DFT results

B32 LiCd, Hg substituting for Cd (Hg_Cd), with 3.12% mercury | PBEsol | density of states within about 0.4 eV of the Fermi level: 0.300 states/eV per atom
WPtTe4 [P2_1/m] | PBE+D3(BJ) | formation energy: -0.13 eV per atom
ThCr2Si2-type BaRh2As2 [I4/mmm], neutral interstitial N atom (N_i), 25-atom supercell, elemental reference states | PET-MAD-S 1.6 (machine-learned potential) | formation energy: 1.80 eV
ordered Sn1.5Ge0.5C [P3m1] | PBEsol | lattice constant a: 3.730 Å | lattice constant c: 9.718 Å | density: 6.421 g/cm³ | mean distance to the nearest neighbour: 2.263 Å | shortest distance between two atoms: 2.189 Å
SnTiO4 [Pmmm] | MACE-MPA-0 (machine-learned potential) | shear modulus (Hill average): 90.38 GPa | Young's modulus (Hill average): 233.6 GPa
ordered NaMnAs0.5Sb0.5 [P4mm], Cu substituting for Mn (Cu_Mn), with 25% copper | PBE (remark: not the ground state) | density of states within about 0.4 eV of the Fermi level: 0.588 states/eV per atom | spin polarisation near the Fermi level: -9.34 % | net spin moment of the cell: 11.18 μB | largest spin moment on one atom: 3.413 μB
ordered Mg0.75Hg0.25S0.25Te0.75 [P3m1], (11-20) facet, 4.5 Å thin film | PBEsol | ionization energy: 5.69 eV
Ti4VCrC4 [P-1], S substituting for C (S_C) (next to 2 Cr, 3 Ti and 1 V), 1 in every 12 substituted | WC | density of states within about 0.4 eV of the Fermi level: 0.597 states/eV per atom